Simulation summary

Task: estimate the RPBE result for the (011) MnP-type RuP surface.
Answer: RPBE ΔE_ads(*O) 0.44 eV, CO adsorption energy using the revised PBE functional of Hammer, Hansen and Nørskov -1.16 eV and DFT-RPBE adsorption energy of atomic oxygen minus that of CO 1.60 eV

Task: estimate the RPBE result for the (0001) surface plane of zirconium gallium antimonide (Zr₁₀Ga₃Sb₃) (P6̄2m, hexagonal).
Answer: RPBE ΔE_ads(*O) -3.35 eV and DFT-RPBE adsorption energy of atomic oxygen minus that of CO -0.76 eV

Q: What does RPBE give for the (112̄1) surface plane of nickel palladium silicide (NiPdSi) (P6̄2m, hexagonal)?
A: The RPBE ΔE_ads(*O) is -0.04 eV, the CO adsorption energy using the revised PBE functional of Hammer, Hansen and Nørskov is -1.40 eV and the DFT-RPBE adsorption energy of atomic oxygen minus that of CO is 1.36 eV.

Task: estimate the RPBE result for the (110) intermetallic FeCo₄Al₃ surface (P4/mmm, tetragonal).
Answer: RPBE ΔE_ads(*O) -0.421 eV

Q: What does RPBE give for the (121) surface plane of gadolinium nickel oxide (GdNiO₃) (Pnma, orthorhombic)?
A: The RPBE ΔE_ads(*O) is 2.31 eV, the RPBE ΔE_ads(*Cl) is 0.16 eV and the RPBE adsorption energy of O relative to that of Cl is 2.15 eV.

Task: estimate the RPBE result for the (110) surface plane of niobium aluminum nitride (Nb₃Al₂N) (P4₁32, cubic) (slab: large).
Answer: RPBE ΔE_ads(*O) -1.955 eV

Q: What does RPBE give for the (101̄1) intermetallic Sr₃Pd₂ surface (R3̄, rhombohedral)?
A: The RPBE ΔE_ads(*O) is -1.67 eV, the RPBE ΔE_ads(*C) is 3.42 eV and the RPBE adsorption energy of C relative to that of O is 5.089 eV.

Task: estimate the RPBE result for the (111) gamma′-AlNi₃ surface (Pm3̄m, cubic).
Answer: RPBE ΔE_ads(*O) -0.056 eV

Q: What does RPBE give for the (110) intermetallic LaIr₄In₆ surface (I4̄2m, tetragonal)?
A: The RPBE ΔE_ads(*O) is -0.29 eV, the RPBE ΔE_ads(*N) is -0.29 eV and the RPBE adsorption energy of N relative to that of O is -0.001 eV.

Q: What does RPBE give for the (010) intermetallic ScZr₂Bi surface (Cmcm, orthorhombic)?
A: The RPBE ΔE_ads(*O) is -1.59 eV.